PBEsol+DMFT at 600 K with a fixed double counting gives ScNiPt<sub>2</sub> (P4/mmm) (double counting: fixed, kelvin: 600) a magnetic ions' share of the states at the poorer edge of the gap by DMFT, taken as 0 if there is no gap or a wide band sets it of 0.00 %.

PBEsol+DMFT at 600 K with a fixed double counting predicts that Ni<sub>3</sub>AuS<sub>4</sub> (R-3m) (double counting: fixed, bands: pbesol, kelvin: 600) has a magnetic ions' share of the states at the poorer edge of the gap by DMFT, taken as 0 if there is no gap or a wide band sets it of 0.00 %.

PBEsol+DMFT at 600 K with U = 5.2 eV and a fixed double counting gives Cu<sub>4</sub>PdAl<sub>5</sub>O<sub>10</sub> (R-3m) (u: 5.2, double counting: fixed, bands: pbesol, kelvin: 600) a magnetic ions' share of the states at the poorer edge of the gap by DMFT, taken as 0 if there is no gap or a wide band sets it of 0.00 %.

PBEsol+DMFT at 600 K with a fixed double counting gives CrRu<sub>3</sub> (P6<sub>3</sub>/mmc) (double counting: fixed, bands: pbesol, kelvin: 600) a magnetic ions' share of the states at the poorer edge of the gap by DMFT, taken as 0 if there is no gap or a wide band sets it of 0.00 %.